First-principles data

## orthorhombic Ruddlesden–Popper La₄Ni₃O₁₀ [No. 64]
PBE+U results
total magnetic moment per atom: 0.24 μ_B/atom